Simulation summary

Compound	Case	Functional	Remark	Orders of magnitude by which uptake on Mo(110) is faster than on HfO₂ at 350 °C
bare molybdenum(110) versus amorphous HfO₂, OH coverage 6.7 nm⁻²	initial uptake of (cyclopentadienyl)indium with no inhibitor, precursor at 10 Pa	transition-state theory on optB88-vdW//r²SCAN+rVV10 (no better than guessing on published processes)	r2SCAN+rVV10 missed its lab check on sticking probabilities; first steps on ideal surfaces, not a film's selectivity; one patch of a glass that a learned potential made; this approach missed its lab check on selectivity; uptake on Mo(110) may be too high	2.6